Computed values

At the LDA on r²SCAN+rVV10 geometries level, a t-ZrO2 (101) slab in vacuum (P42/nmc, 6 cation layers) (indexed on a 3.6 × 3.6 × 5.2 Å cell, with 2 H2O taken up on each face, doped with 1 Sr for Zr and 1 O vacancy per 45 Å² cell, dopants in the second cation layer) (remark: not checked against measurements; includes a lasting rearrangement of the host; sensitive to the arrangement of H) shows a doping-induced change in the vacuum level difference (dopant-side surface minus opposite surface) of -0.70 eV. According to r²SCAN on r²SCAN+rVV10 geometries, an isolated slab with 6 metal-atom layers built from bulk P21/c ZrO2 in the (-111) orientation (2 H2O per side, doping 2 Y_Zr and 1 V_O per 44 Å² cell, dopants in the top cation layer) (remark: not checked against measurements; sensitive to the arrangement of H) has a doping-induced change in the vacuum level difference (dopant-side surface minus opposite surface) of -1.46 eV. According to r²SCAN on r²SCAN+rVV10 geometries, an isolated slab with 6 metal-atom layers built from bulk P21/c Hf0.5Zr0.5O2 in the (-111) orientation (Hf and Zr in alternate planes, with 2 H2O taken up on each face, doped with 1 Ge for Hf per 44 Å² cell, dopants in the outermost cation layer at the face with the higher vacuum level before doping) (remark: not checked against measurements; includes a lasting rearrangement of the host; sensitive to the arrangement of H) has a change in the vacuum-level step ΔE_vac due to doping (high-E_vac minus low-E_vac surface, labeled before doping) of -0.43 eV. According to r²SCAN on r²SCAN+rVV10 geometries, a free-standing (111) film of 6 cation layers cut from polar orthorhombic (Pca21) Hf0.5Zr0.5O2 (polar axis c, Hf and Zr in alternate planes, with 1 × (OH⁻ added on the positive face and H⁺ added on the negative face), doped with 2 N for O and 1 O vacancy per 45 Å² cell, dopants in the outermost cation layer at the polarization's negative face) (remark: not checked against measurements; includes a lasting rearrangement of the host; sensitive to the arrangement of H) has a ΔE_vac(doped) − ΔE_vac(undoped) with ΔE_vac taken as positive minus negative polar face of -0.30 eV. At the LDA on r²SCAN+rVV10 geometries level, a slab model of the orthorhombic Pca21 ZrO2 (001) surface (free-standing, 6 cation layers) (polarization along c, 1×2 cell, OH⁻-capped positive face and H⁺-capped negative face with 2 of each per cell, 1 La replacing Zr and 1 F replacing O per 53 Å² cell, dopants at the film center) (remark: not checked against measurements; includes a rearrangement of a face; sensitive to the arrangement of H; its sign can depend on which middle layer the dopants took) shows a ΔE_vac(doped) − ΔE_vac(undoped) with ΔE_vac taken as positive minus negative polar face of -1.03 eV. At the PBEsol on r²SCAN+rVV10 geometries level, a free-standing (-111) film of 6 cation layers cut from monoclinic (P21/c) HfO2 (bare, doped with 1 Be for Hf and 1 O vacancy per 44 Å² cell, dopants in the second cation layer) (remark: not checked against measurements; includes a move of the O vacancy to the surface) shows a doping-induced change in the vacuum level difference (dopant-side surface minus opposite surface) of -0.29 eV. At the PBEsol on r²SCAN+rVV10 geometries level, an isolated slab with 6 metal-atom layers built from bulk P21/c Hf0.5Zr0.5O2 in the (-111) orientation (Hf and Zr in alternate planes, with 2 H2O taken up on each face, doped with 2 Gd for Hf and 1 O vacancy per 44 Å² cell, dopants in the second cation layer at the face with the higher vacuum level before doping) (remark: not checked against measurements; sensitive to the arrangement of H) shows a change in the vacuum-level step ΔE_vac due to doping (high-E_vac minus low-E_vac surface, labeled before doping) of -0.43 eV. At the r²SCAN+rVV10 level, a t-Hf0.5Zr0.5O2 (101) slab in vacuum (P42/nmc, 6 cation layers) (indexed on a 3.6 × 3.6 × 5.2 Å cell, Hf and Zr in alternate planes, with 2 H2O taken up on each face, doped with 2 La for Hf and 1 O vacancy per 45 Å² cell, dopants in the outermost cation layer at the face with the higher vacuum level before doping) (remark: not checked against measurements; includes a lasting rearrangement of the host; sensitive to the arrangement of H) shows a change in the vacuum-level step ΔE_vac due to doping (high-E_vac minus low-E_vac surface, labeled before doping) of -0.92 eV.